Computed values

Compound; Symmetry; Case; Method; Result
TaPd; P4/nmm; +1.5% biaxial strain in the (001) plane; HSE06; "near-Fermi-level density of states (DOS, window half-width ≈ 0.2 eV) 0.357 states/eV per atom; average electron speed at the Fermi level 6.083 10⁵ m/s; strain energy 7.171 meV/atom; average in-plane stress (tensile positive) 4.501 GPa"
AlB2-type ScB₂; P6/mmm; biaxially strained by +0.8% in the (0001) plane; r2SCAN; "near-Fermi-level density of states (DOS, window half-width ≈ 0.2 eV) 0.278 states/eV per atom; average electron speed at the Fermi level 6.287 10⁵ m/s; strain energy 1.784 meV/atom; average in-plane stress (tensile positive) 4.245 GPa"
Al₃CoAg₂; P4/mmm; -; MS0; "near-Fermi-level density of states (DOS, window half-width ≈ 0.2 eV) 0.156 states/eV per atom; spin polarisation in the vicinity of the Fermi level 18.90 %; maximum site-projected spin moment 1.061 μB"
Sn3Si2C3; Fmm2; -; WC; near-Fermi-level density of states (DOS, window half-width ≈ 0.2 eV) 0.554 states/eV per atom
Mo₂NbSi₆; C222; biaxially strained by -2% in the (001) plane; r2SCAN; "near-Fermi-level density of states (DOS, window half-width ≈ 0.2 eV) 0.282 states/eV per atom; strain energy 16.12 meV/atom; average in-plane stress (tensile positive) -9.800 GPa"
AlInPBi; Pmm2; -; HLE17; near-Fermi-level density of states (DOS, window half-width ≈ 0.2 eV) 0.037 states/eV per atom
WO2; Fm-3m; -; WC; "near-Fermi-level density of states (DOS, window half-width ≈ 0.2 eV) 1.459 states/eV per atom; average electron speed at the Fermi level 2.064 10⁵ m/s"
Cu₄AgTi; F4̄3m; -; LDA; near-Fermi-level density of states (DOS, window half-width ≈ 0.2 eV) 0.684 states/eV per atom
Mo₂RuNb; Imm2; -; r2SCAN; "near-Fermi-level density of states (DOS, window half-width ≈ 0.2 eV) 0.893 states/eV per atom; average electron speed at the Fermi level 4.084 10⁵ m/s; ħω_p (directional average) 5.972 eV; product of resistivity and electron mean free path, averaged over directions 7.541 10⁻¹⁶ Ω m²"
TiF3; Pm-3m; -; PBEsol; "near-Fermi-level density of states (DOS, window half-width ≈ 0.2 eV) 0.539 states/eV per atom; average electron speed at the Fermi level 2.654 10⁵ m/s; spin polarisation in the vicinity of the Fermi level 99.03 %; maximum site-projected spin moment 0.771 μB"
InRh₃; Pm3̄m; -; HISS; "near-Fermi-level density of states (DOS, window half-width ≈ 0.2 eV) 0.573 states/eV per atom; average electron speed at the Fermi level 5.337 10⁵ m/s"
HfRh2Co; P4/mmm; -; PBEsol; "near-Fermi-level density of states (DOS, window half-width ≈ 0.2 eV) 1.151 states/eV per atom; average electron speed at the Fermi level 3.225 10⁵ m/s; spin polarisation in the vicinity of the Fermi level -22.17 %; VRH shear modulus G 112.5 GPa; modulus of elasticity (Hill average) 289.7 GPa; elastic stiffness constant C11 311.5 GPa"
InAg₂Au₃; P6̄m2; -; r2SCAN; near-Fermi-level density of states (DOS, window half-width ≈ 0.2 eV) 0.265 states/eV per atom
PtLaGe₃; I4mm; [001] axis strained uniaxially by +1.5%; r2SCAN; "near-Fermi-level density of states (DOS, window half-width ≈ 0.2 eV) 0.250 states/eV per atom; strain energy 1.748 meV/atom; uniaxial normal stress (compression negative) 1.687 GPa"
SnGaAg₂; P4/mmm; -; LDA; "near-Fermi-level density of states (DOS, window half-width ≈ 0.2 eV) 0.306 states/eV per atom; average electron speed at the Fermi level 12.06 10⁵ m/s; elastic stiffness constant C11 110.6 GPa; elastic stiffness constant C12 72.90 GPa; elastic stiffness constant C13 77.93 GPa; elastic stiffness constant C33 126.9 GPa"
GaMoAs; P4/nmm; -; HSE06; near-Fermi-level density of states (DOS, window half-width ≈ 0.2 eV) 0.060 states/eV per atom
GaMoNbSc; P4mm; +1% equibiaxial strain in (110), other strain components zero; PBEsol; "near-Fermi-level density of states (DOS, window half-width ≈ 0.2 eV) 0.687 states/eV per atom; average electron speed at the Fermi level 3.125 10⁵ m/s; strain energy 3.028 meV/atom; average in-plane stress (tensile positive) 2.784 GPa"
TiMo; Amm2; -; WC; near-Fermi-level density of states (DOS, window half-width ≈ 0.2 eV) 1.153 states/eV per atom
BiInCdMg; Pmmm; [001] axis strained uniaxially by -1.6%; LDA; "near-Fermi-level density of states (DOS, window half-width ≈ 0.2 eV) 0.414 states/eV per atom; average electron speed at the Fermi level 9.430 10⁵ m/s; strain energy 0.905 meV/atom; uniaxial normal stress (compression negative) -0.659 GPa"
WCuAl; P3112; -; HSE06; near-Fermi-level density of states (DOS, window half-width ≈ 0.2 eV) 0.331 states/eV per atom
Ag2HfZn3; P4/mmm; -; HSE06; near-Fermi-level density of states (DOS, window half-width ≈ 0.2 eV) 0.331 states/eV per atom
CuPt₂Sc; I4/mmm; -; vdW-DF-cx; "near-Fermi-level density of states (DOS, window half-width ≈ 0.2 eV) 0.340 states/eV per atom; average electron speed at the Fermi level 6.250 10⁵ m/s"
YHf2N3; P-3m1; +2% uniaxial strain along [0001]; PBEsol; "near-Fermi-level density of states (DOS, window half-width ≈ 0.2 eV) 0.256 states/eV per atom; strain energy 5.537 meV/atom; uniaxial normal stress (compression negative) 7.170 GPa"
ordered Sn₀.₂₅Si₀.₂₅Ge₀.₅; P3m1; at 3 GPa; r²SCAN+SOC; near-Fermi-level density of states (DOS, window half-width ≈ 0.2 eV) 0.058 states/eV per atom